A C atom (in C3H10HfNO2; bonded to 2 H, N and C) of the adsorbed product of the step O-Hf(NEtMe)2(OH)* + H2O → O-Hf(NEtMe)(OH)2* + HNEtMe (earlier: Hf(NEtMe)4 binds at O-H and loses NEtMe as HNEtMe, then H2O replaces the grafted group's NEtMe with OH, releasing HNEtMe) on silanol-terminated SiO2 (α-cristobalite, (101) face) with 4.9 single ≡Si–OH sites per nm² (adsorbed at a surface density of 0.61 × 10¹⁴ per cm²) was studied in PBEsol ΔSCF on r2SCAN+rVV10 geometries (remark: not checked against measurements; the product may have lower forms), where its C 1s chemical shift referenced to the carbon atom bonded to 2 H, N and C in the free tetrakis(ethylmethylamido)hafnium molecule equals 0.39 eV.
Within HSE06 ΔSCF on r2SCAN+rVV10 geometries, a C atom (bonded to H, O and 2 C) of intact adsorbed iPrOH on clean monoclinic HfO2(-111) surface (adsorbed at a surface density of 0.76 × 10¹⁴ per cm²) (remark: not checked against measurements) is found to have a core-level C 1s binding-energy shift (relative to C bonded to H, O and 2 C in gaseous iPrOH) of -0.32 eV.